Calculated properties

1. Si0.5Ge0.5(100)-(2×1), with one H on each dimer atom, etch step (*Ge)(*Si)Ge(OH)2 + H2O(g) + H2O(g) → (*Ge)Ge(OH)3 + *SiH + H2O(g) (H2O breaking the Ge-Si back bond, with a second H2O as the proton's relay; once the site has reacted with 1 H2O), at the Ge that starts bonded to O at 1.79, O at 1.80, Si at 2.40 and Ge at 2.44 Å, whose 2.40 Å bond breaks, 1.22 nm² cell: transition-state theory on r2SCAN+rVV10 (remark: this method missed its lab check on barriers; a lower path may exist; one random arrangement of the alloy) log10 of the forward rate constant (s⁻¹) at 25 °C, starting from the adsorbed reactant -23.0, log10 of the forward rate constant (s⁻¹) at 250 °C, starting from the adsorbed reactant -8.3, log10 of the forward rate constant (s⁻¹) at 600 °C, starting from the adsorbed reactant -0.5
2. C (carbon) (Fd-3m), pair made of a substitutional O atom and a substitutional Mg atom (OC–MgC), charge +2, spin 1, about C3v symmetry, nucleus: O with 3 C at 1.58 Å and 1 Mg at 1.77 Å, part of the defect, 3.03 Å from the atom with the most spin: HSE isotropic hyperfine interaction with the oxygen-17 nucleus 10.1 MHz, anisotropic part b of the ¹⁷O hyperfine interaction (A∥ = a_iso + 2b) 0.12 MHz, ¹⁷O nuclear quadrupole coupling e²Qq/h 11.9 MHz, asymmetry of the EFG tensor 0.00, local spin population from Voronoi analysis 0.002 electrons, spin-up minus spin-down s occupation in the atom's PAW sphere -0.002 electrons
3. the aqueous half-reaction [VOF2(H2O)3] + e⁻ ⇌ [VF2(OH)2(H2O)2]⁻: ωB97M-V/C-PCM//B3LYP-D4 with no outer waters and a literature proton hydration energy (remark: the same calculation in ωB97M-V/SMD missed its lab check) standard reduction potential vs. SHE -0.08 V
4. amorphous HfO₂ film on amorphous SiO₂, O atom (bonded to 1 O at 1.45 Å and 3 Hf at 2.19 to 2.27 Å; bonded to the added O; 3.0 Å into the amorphous HfO2 from the interface) at interstitial O (charge 0; 3.4 Å into the amorphous HfO2 from the interface) in a stack: PBEsol ΔSCF on HSE06 geometries (remark: atoms' shifts narrowly missed their lab check; one small model of the interface) defect-induced shift in the O 1s binding energy of the same atom 3.08 eV, O 1s binding-energy shift excluding final-state screening, vs. the same atom with no defect 2.81 eV, final-state term of ΔE_B(O 1s) relative to the same atom in the defect-free model 0.27 eV
5. an extra Ca atom in amorphous LaAlO3, Fermi level at mid-gap: HSE06 on r2SCAN geometries (remark: not checked against measurements; a learned potential made the glass) preferred charge state 2 e
6. the reaction cyclo[CH(CH3)CH2CH2CH2CH2]* → cyclo[C(CH3)CH2CH2CH2CH2]* + H* on Rh(100): RPBE//rev-vdW-DF2 (remark: not checked against measurements) ΔE of reaction with adsorbates at infinite separation 0.51 eV
7. surface reaction Mo(NH₃)P(ads) → Mo(NH₃)(ads) + P(ads) on the Mo/N-terminated (001) plane of β-Mo₂N: harmonic transition-state theory on r2SCAN+rVV10//rev-vdW-DF2 (remark: the same calculation in rev-vdW-DF2 missed its lab check on barriers; an earlier saddle may be higher; no saddle was found on the path) log10 k_fwd (s⁻¹) at 200 °C 8.8, log10 k_fwd (s⁻¹) at 300 °C 9.8, log10 k_fwd (s⁻¹) at 400 °C 10.5, lg(k_rev/s⁻¹) at 300 °C, site-normalised, unit coverages 11.0
8. F-43m SiGe with [S_Si] = 1.5×10²¹ cm⁻³ (6.25% of Si sites), ordered alloy, neutral dopants in a periodic supercell, undoped r2SCAN lattice parameters, -43m site symmetry, without SOC: LAK on r2SCAN geometries (remark: not checked against measurements; another form is close in energy, and other methods may prefer it; its carriers are neither clearly free nor bound) calculated ⟨E⟩ − E_v of the impurity band in the bandgap 1.05 eV, calculated in-gap impurity band minimum (energy above the VBM) 0.54 eV, calculated highest energy of the in-gap dopant band relative to the VB edge 1.25 eV, in-gap impurity band (IB) occupancy 99 %, fraction of the in-gap impurity band localized on S 13 %, contribution from the neighbours of S to the impurity band in the band gap 44 %
9. AlN (aluminum nitride), substitutional Ir impurity at the Al site (IrAl), charge -2, spin 1, about C3v symmetry, nucleus: Al with 4 N at 1.83 to 1.93 Å, 3.09 Å from the atom with the most spin, mean of 6 alike: PBEsol on HSE06 geometries ²⁷Al C_Q -6.62 MHz, local spin population from Voronoi analysis 0.016 electrons
10. PtAl₂ (platinum dialuminide) (Fm-3m), P trapped at a vacancy of Pt, P adjacent to 8 Al: RPBE on rescaled r2SCAN geometries (remark: not checked against measurements; the lowest interstitial has a host atom off its site, which may take a high barrier to reach; in the undisturbed crystal it would dissolve less, bind to vacancies much more strongly and perhaps move faster) E_b of interstitial P to the vacancy (no ZPE, E_b > 0 for attraction) 2.47 eV, energy released when the vacancy captures an interstitial P atom (positive if exothermic, with r²SCAN zero-point correction) 2.47 eV
11. beta-Ga2O3 (C2/m), K on Ga's site, on the Ga site with 6 O neighbours at a mean 2.00 Å, net spin 1 μB at charge -1 and 0 μB at charge -2: DD-r2SCAN + one-dimensional multiphonon theory with HSE06 coupling (remark: one charge is never the lowest (negative U); the host also self-traps holes; from an extrapolated curve; such values missed their lab check badly, and real capture can be far faster) direct multiphonon hole capture cross-section at 300 K, charge state -2 2.6e-16 cm²
12. third intermediate (INT3) of Si–Ge bond cleavage by the F⁻ anion in water, SiF₃–Ge(GeH₃)₃ SiGe model cluster, 3 further explicit waters, etchant at 1 mol/L, associative path; at this point: with the bond broken and a new group on the center: B3LYP-D4/C-PCM Si–Ge distance to the leaving group 5.109 angstrom, Si–O distance to the incoming group 1.709 angstrom, angle θ between the newly formed bond and the bond to the leaving group (LG) 42 degrees
13. amorphous indium gallium zinc oxide with an atomic ratio of In:Ga:Zn = 1:3:2, O atom (bonded to 2 Ga and 1 Zn; 2.87 Å from the defect) at an O vacancy holding one H (charge -1; as H on metal; the missing O was bonded to 2 Ga and 2 Zn; nearest metals Ga at 1.8 Å, Zn at 2.2 Å, Ga at 2.4 Å, Zn at 3.3 Å and Ga at 3.6 Å): r²SCAN (remark: such values missed their lab check; a learned potential made the glass; metals trap two of the electrons, and in HSE06 such forms are almost never as stable as charge +1) C_Q(¹⁷O) 4.71 MHz, asymmetry η_Q of the quadrupole coupling tensor 0.67
14. (10-10)-oriented β-Si₃N₄ with surface concentrations of 4.5 × 10¹⁴ NH₂/cm² and 4.5 × 10¹⁴ NH/cm², Cl atom (bonded to B; accepting 2 H bonds from N; one of 3 alike) of intact adsorbed BCl3, surface coverage 0.76 nm⁻²: r2SCAN ΔSCF on r2SCAN+rVV10 geometries (remark: not checked against measurements) Cl 2p3/2 XPS chemical shift referenced to the Cl atom bonded to B in the free BCl₃ molecule -3.25 eV, initial-state contribution to the Cl 2p3/2 core-level shift relative to Cl bonded to B in gas-phase BCl₃ -1.96 eV, final-state contribution to the Cl 2p3/2 core-level shift relative to Cl bonded to B in gas-phase BCl₃ -1.29 eV
15. the gas-phase ligand exchange ZrCl4 + SiF4 → ZrCl3F + SiClF3: ωB97M-V//ωB97X-D3(BJ) (remark: not checked against measurements; part of the path wasn't followed, so the barrier may be higher) enthalpy change from the separated reactants to the singlet activated complex at 298 K 61.6 kJ mol⁻¹
16. monoclinic ZrO2 (P21/c), C on O's site next to Ti on Zr's site, charge +1, spin 1/2, on the O site with 3 Zr at a mean 2.09 Å, about C1 symmetry, nucleus: Zr with 7 O at 2.03 to 2.38 Å, 3.16 Å from the atom with the most spin: PBEsol on HSE06 geometries (remark: not checked against measurements; this charge is never the stable one) e²qQ/h (⁹¹Zr) -42.2 MHz
17. amorphous Ga-Zn oxide (Ga:Zn = 2:1), O atom (bonded to 2 Ga and 1 Zn at 1.81 to 1.91 Å), defect-free, quenched sample 7: r2SCAN with semicore states (remark: such values missed their lab check; a learned potential made the glass) C_Q(¹⁷O) 5.43 MHz
18. the aqueous equilibrium [Ta(HPO4)(OH)4(H2O)]⁻ + H3PO4 ⇌ [Ta(HPO4)(H2PO4)(OH)3]⁻ + 2 H2O, ligand, in any protonation state: phosphate: DLPNO-CCSD(T)/CBS//B3LYP-D4 plus ωB97M-V/SMD solvation with no outer waters (remark: not checked against measurements, and ωB97M-V/SMD's mean absolute error on binding constants is 9.3 log units) base-10 logarithm of the equilibrium constant at 25 °C 9.6
19. CH₃CHOH/Ru(0001) (methylcyclopentadienyl precoverage 1.9 nm⁻²), in-plane cell area 1.59 nm²: r2SCAN+rVV10//rev-vdW-DF2 (remark: the same calculation in rev-vdW-DF2 missed its lab check on clean surfaces) E_f [CH₄(g)/H₂O(g)/H₂(g) reference] 1.42 eV
20. reaction Ti(CH3NCH2)(N(CH3)2)3* → Ti(N(CH3)2)3* + CH3NCH2* on Si/Ti-terminated Ti5Si3(0001): harmonic transition-state theory on rev-vdW-DF2 (remark: this method missed its lab check on barriers; the program warned about an electronic state; no saddle, as the path falls straight to the products) log10 k_fwd (s⁻¹) at 200 °C 12.3, log10 k_fwd (s⁻¹) at 300 °C 12.4, log10 k_fwd (s⁻¹) at 400 °C 12.4, lg(k_rev/s⁻¹) at 300 °C, site-normalised, unit coverages -0.5
21. 4H-SiC (P63mc), Cl on C's site next to Sc on Si's site, 4H polytype, charge -1, C1 symmetry: PBEsol at r2SCAN's lattice shortest Cl–Si bond length at the defect 2.210 angstrom
22. non-crystalline In-Zn oxide of metal composition In:Zn = 1:1, O atom (bonded to 3 In and 1 Zn; to 3 In without the defect; 2.74 Å from the defect) at interstitial H (charge -1; as H on metal; nearest metals In at 1.8 Å, In at 2.7 Å, Zn at 2.9 Å, In at 2.9 Å and Zn at 3.5 Å): LAK on r2SCAN geometries (remark: such values missed their lab check; a learned potential made the glass; the structure isn't a minimum in HSE06; usually not the lowest form at this charge) C_Q(¹⁷O) 4.28 MHz
23. CdTe (cadmium telluride), substitutional Pb impurity at the Cd site (PbCd), total magnetic moment 1 μB for q = +1 and 0 μB for q = 0: r²SCAN (remark: such values missed their lab check) emission FWHM at 0 K for electron capture in charge state +1 0.12 eV
24. monoclinic HfO2 (P21/c), In on Hf's site next to interstitial Cu, charge -1, spin 1/2, about C1 symmetry, nucleus: Hf with 7 O at 2.04 to 2.28 Å, 4.36 Å from the atom with the most spin: DD-PBE0 on HSE06 geometries (remark: this charge is never the stable one) local spin population from Voronoi analysis 0.018 electrons